Within r2SCAN + T-matrix and Boltzmann transport, interstitial H in beta-Si3N4 (P63/m) (charge +1, no free-carrier scattering, 1e20 defects/cm³, averaged over directions) (remark: this method missed its lab check on dopants that give free carriers; the defect's scattering is probably a little low; this method makes the pure crystal's conductivity far too high) is found to have a lattice thermal conductivity at 300 K (with only the defect's force-constant change, as if it had no mass) of 177 W/(m K).
A molybdenum-on-hafnium substitution (MoHf) in m-hafnia (defect charge +2, conc. 1E20 cm-3, w/o free-carrier scattering, directional avg.) was studied in r2SCAN + T-matrix and Boltzmann transport (remark: this method missed its lab check on dopants that give free carriers; the defect's scattering is probably a little low; the host's anharmonic force constants fit less well than usual), where its lattice thermal conductivity at 300 K (free paths limited by boundaries to 20 nm) equals 4.91 W/(m K), its lattice thermal conductivity at 300 K (free paths limited by boundaries to 100 nm) equals 7.50 W/(m K) and its lattice thermal conductivity at 300 K (free paths limited by boundaries to 1000 nm) equals 10.4 W/(m K).
Within PBEsol (partly with r2SCAN force constants) + T-matrix and Boltzmann transport, an yttrium-on-carbon substitution (YC) in 4H-silicon carbide (off-center Y_C at the k site of the 4H polytype, q = +2, 1 unpaired electron, 1×10²⁰ defects cm⁻³, without phonon-carrier scattering, isotropic average) (remark: the same calculation in r2SCAN missed its lab check on dopants that give free carriers; the defect's scattering is probably a little low; leaves out scattering by the defect's spin or reorientation; from a small supercell, whose images affect the defect strongly) is found to have a lattice thermal conductivity at 300 K (with only the defect's force-constant change) of 144 W/(m K).
An antimony-on-arsenic substitution (SbAs) in gallium arsenide (GaAs) (charge state 0, 1×10²⁰ defects per cm³) was studied in PBEsol (partly with r2SCAN force constants) + T-matrix and Boltzmann transport (remark: the same calculation in r2SCAN missed its lab check), where its lattice thermal conductivity at 300 K (free paths limited by boundaries to 20 nm) equals 5.55 W/(m K), its lattice thermal conductivity at 300 K (free paths limited by boundaries to 100 nm) equals 11.4 W/(m K) and its lattice thermal conductivity at 300 K (free paths limited by boundaries to 1000 nm) equals 20.6 W/(m K).
Zr on Ga's site in α-Ga2O3 (R-3c) (charge +1, no free-carrier scattering, 1e20 defects/cm³, averaged over directions) was studied in PBEsol (partly with r2SCAN force constants) + T-matrix and Boltzmann transport (remark: the same calculation in r2SCAN missed its lab check on dopants that give free carriers), where its lattice thermal conductivity at 300 K (with only the defect's mass change) equals 15.1 W/(m K).
An antimony-on-boron substitution (SbB) in cubic boron arsenide (charge state q = 0) was studied in r2SCAN + T-matrix and Boltzmann transport (remark: this method missed its lab check; rough, as its electronic state depends on the k-points; rough, as an atom is too loosely held to be harmonic), where its lattice thermal conductivity at 300 K (1e17 defects/cm³) equals 1410 W/(m K), its lattice thermal conductivity at 300 K (1e18 defects/cm³) equals 1140 W/(m K), its lattice thermal conductivity at 300 K (1e19 defects/cm³) equals 447 W/(m K) and its lattice thermal conductivity at 300 K (1e20 defects/cm³) equals 87.8 W/(m K).
Within HSE06 (partly with r2SCAN force constants) + T-matrix and Boltzmann transport, an arsenic-on-boron substitution (AsB) in zinc-blende boron phosphide (net charge +1, 1 unpaired e⁻, 1E20 defects/cc, free-carrier scattering omitted) (remark: the same calculation in r2SCAN missed its lab check on dopants that give free carriers; leaves out scattering by the defect's spin or reorientation; from a small supercell, whose images affect the defect strongly) is found to have a lattice thermal conductivity at 300 K (free paths limited by boundaries to 20 nm) of 27.1 W/(m K), a lattice thermal conductivity at 300 K (free paths limited by boundaries to 100 nm) of 58.2 W/(m K) and a lattice thermal conductivity at 300 K (free paths limited by boundaries to 1000 nm) of 92.3 W/(m K).
A copper-on-indium substitution (CuIn) in indium phosphide (InP) (net charge -2 per defect, number density 1 x 10^20/cm^3, scattering by free charge carriers excluded) was studied in HSE06 (partly with r2SCAN force constants) + T-matrix and Boltzmann transport (remark: the same calculation in r2SCAN missed its lab check on dopants that give free carriers; the defect's scattering is probably a little low; the change in the bonds probably reaches beyond the atoms calculated), where its lattice thermal conductivity at 300 K (free paths limited by boundaries to 20 nm) equals 4.41 W/(m K), its lattice thermal conductivity at 300 K (free paths limited by boundaries to 100 nm) equals 11.2 W/(m K) and its lattice thermal conductivity at 300 K (free paths limited by boundaries to 1000 nm) equals 26.4 W/(m K).
Within r2SCAN + T-matrix and Boltzmann transport, Co on Si's site in diamond cubic Si (Fd-3m) (neutral, 1 unpaired electron) (remark: this method missed its lab check; leaves out scattering by the defect's spin or reorientation; rough, as its electronic state depends on the k-points) is found to have a lattice thermal conductivity at 300 K (1e17 defects/cm³) of 161 W/(m K), a lattice thermal conductivity at 300 K (1e18 defects/cm³) of 144 W/(m K), a lattice thermal conductivity at 300 K (1e19 defects/cm³) of 103 W/(m K) and a lattice thermal conductivity at 300 K (1e20 defects/cm³) of 43.5 W/(m K).
Fe on Al's site in zinc-blende AlAs (F-43m) (charge -1, 4 unpaired electrons, no free-carrier scattering) was studied in r2SCAN + T-matrix and Boltzmann transport (remark: this method missed its lab check on dopants that give free carriers; the defect's scattering is probably a little low; leaves out scattering by the defect's spin or reorientation), where its lattice thermal conductivity at 300 K (1e17 defects/cm³) equals 100 W/(m K), its lattice thermal conductivity at 300 K (1e18 defects/cm³) equals 98.4 W/(m K), its lattice thermal conductivity at 300 K (1e19 defects/cm³) equals 84.4 W/(m K), its lattice thermal conductivity at 300 K (1e20 defects/cm³) equals 47.5 W/(m K) and its lattice thermal conductivity at 300 K (1e21 defects/cm³) equals 19.5 W/(m K).
Substitutional platinum (PtC) in carbon (C) (Fd-3m) (net charge +2 per defect, number density 1 x 10^20/cm^3, scattering by free charge carriers excluded) was studied in PBEsol (partly with r2SCAN force constants) + T-matrix and Boltzmann transport (remark: the same calculation in r2SCAN missed its lab check on dopants that give free carriers; from a small supercell, whose images affect the defect strongly), where its lattice thermal conductivity at 300 K (with only the defect's mass change) equals 492 W/(m K) and its lattice thermal conductivity at 300 K (with only the defect's force-constant change) equals 952 W/(m K).
A calcium-on-indium substitution (CaIn) in cubic indium(III) oxide (C2 site of the In sublattice, net charge -1, 1x10^20 defects per cm^3, ignoring scattering by free electrons and holes) was studied in r2SCAN + T-matrix and Boltzmann transport (remark: this method missed its lab check on dopants that give free carriers; the defect's scattering is probably a little low), where its lattice thermal conductivity at 300 K (with only the defect's force-constant change) equals 13.0 W/(m K).
Within HSE06 (partly with r2SCAN force constants) + T-matrix and Boltzmann transport, Er on Zn's site in ZnInGaO4 (R3m) (ordered model, charge +1, no free-carrier scattering, 1e20 defects/cm³, averaged over directions) (remark: the same calculation in r2SCAN missed its lab check on dopants that give free carriers; the defect's scattering is probably a little low; the real, disordered material conducts heat much less well) is found to have a lattice thermal conductivity at 300 K (free paths limited by boundaries to 20 nm) of 5.06 W/(m K), a lattice thermal conductivity at 300 K (free paths limited by boundaries to 100 nm) of 8.12 W/(m K) and a lattice thermal conductivity at 300 K (free paths limited by boundaries to 1000 nm) of 12.9 W/(m K).
Within HSE06 (partly with r2SCAN force constants) + T-matrix and Boltzmann transport, an interstitial oxygen atom (O_i) in boron nitride (BN) (F-43m) (q = -2, without phonon-carrier scattering) (remark: the same calculation in r2SCAN missed its lab check on dopants that give free carriers; the defect's scattering is probably a little low) is found to have a lattice thermal conductivity at 300 K (1e17 defects/cm³) of 901 W/(m K), a lattice thermal conductivity at 300 K (1e18 defects/cm³) of 870 W/(m K), a lattice thermal conductivity at 300 K (1e19 defects/cm³) of 684 W/(m K), a lattice thermal conductivity at 300 K (1e20 defects/cm³) of 328 W/(m K) and a lattice thermal conductivity at 300 K (1e21 defects/cm³) of 127 W/(m K).
A molybdenum-on-gallium substitution (MoGa) in gallium nitride (GaN) (defect charge +3, conc. 1E20 cm-3, w/o free-carrier scattering, directional avg.) was studied in HSE06 (partly with r2SCAN force constants) + T-matrix and Boltzmann transport (remark: the same calculation in r2SCAN missed its lab check on dopants that give free carriers; from a small supercell, whose images affect the defect strongly), where its lattice thermal conductivity at 300 K (with only the defect's mass change) equals 202 W/(m K).
A chlorine-on-oxygen substitution (ClO) in wurtzite beryllium oxide (+1 charge state, excluding phonon scattering by free carriers, isotropic average) was studied in PBEsol (partly with r2SCAN force constants) + T-matrix and Boltzmann transport (remark: the same calculation in r2SCAN missed its lab check on dopants that give free carriers; the defect's scattering is probably a little low), where its lattice thermal conductivity at 300 K (1e17 defects/cm³) equals 371 W/(m K), its lattice thermal conductivity at 300 K (1e18 defects/cm³) equals 367 W/(m K), its lattice thermal conductivity at 300 K (1e19 defects/cm³) equals 334 W/(m K), its lattice thermal conductivity at 300 K (1e20 defects/cm³) equals 203 W/(m K) and its lattice thermal conductivity at 300 K (1e21 defects/cm³) equals 80.0 W/(m K).